DFT results

Compound & Symmetry & System & Method & Remark & Result \\
\hline
ordered Ca2Ge0.5Si0.5 & Pmc21, #26 & - & HSE & - & calculated bandgap energy 0.69 eV \\
KTa4C3N2 & R-3m & - & r²SCAN & - & average volume per atom 12.1 Å^3/atom \\
ordered BaZr0.75Ti0.25O3 & I4mm, #107 & neutral Ti vacancy defect, Ti-rich & r²SCAN & - & energy of formation 14.85 eV \\
CuZnGaO2(SO4) & Cc, #9 & - & HSE & - & calculated bandgap energy 3.02 eV \\
K2S2 & P-62m & - & r²SCAN+rVV10 & - & net spin moment 0.00 Bohr magnetons per atom \\
V2SiO5 & Fddd & - & r²SCAN+U & - & crystal density 3.88 g/cm^3; energy above the convex hull of competing phases -11 meV per atom \\
MnAs2O4 & P42/mbc, #135 & - & r²SCAN+U & - & maximum local magnetic moment 4.17 μ_B; μ_0M_s 0.00 T; min(E_non-FM) − E_FM -52 meV per magnetic atom \\
LuCuMg3S5 & Cmcm, #63 & - & HSE & - & calculated minimum direct energy gap 2.99 eV \\
BaLaAlTiO6 & F-43m, #216 & - & HSE & - & average volume per atom 11.7 Å^3/atom \\
Ag3CrF6 & R-3c, #167 & (01-12) surface & r²SCAN & on (01−12), next to Ag and F & E_a(H2(g) dissociative adsorption, r2SCAN) 0.2 eV; dissociation barrier of adsorbed H2 (r2SCAN) 0.44 eV; r2SCAN transition-state energy for H2 dissociation 0.20 eV; dissociative chemisorption energy of H2 with fragments on neighbouring sites at the r²SCAN level -0.06 eV \\
Re9Al8Si10 & P4/nmm, #129 & - & r²SCAN & - & shear modulus G 172 GPa; Young's modulus of elasticity 411 GPa \\
MnFe3Si4 & R3 & - & r²SCAN & - & maximum local magnetic moment 2.22 μ_B; μ_0M_s 0.68 T; magnitude of the spin polarization at the Fermi level 80 %; min(E_non-FM) − E_FM 12 meV per magnetic atom \\
Pd6B & C2/c, #15 & (1 0 1) surface & r²SCAN+rVV10 & - & electron work function 5.14 eV \\
magnesium metastannate & P-31c, #163 & - & r²SCAN & - & shear modulus G 28 GPa; Young's modulus of elasticity 79 GPa \\
GdIn3Ga8F36 & P-3m1, #164 & - & PBE0 & the magnetic order is undecided & net spin moment 0.15 Bohr magnetons per atom \\
KCuP2S6 & I4/mcm & - & r²SCAN & - & crystal density 2.42 g/cm^3; energy above the convex hull of competing phases 58 meV per atom; E_coh 3.42 eV per atom \\